Calculated properties

tetragonal KMgP (P4/nmm), -4.5% biaxial strain in the (110) plane, other dimensions held by HSE06@PBE -> computed smallest direct gap 2.937 eV
ScInGa2O6 (R3) by GW (G0W0@PBE) -> computed smallest direct gap 4.506 eV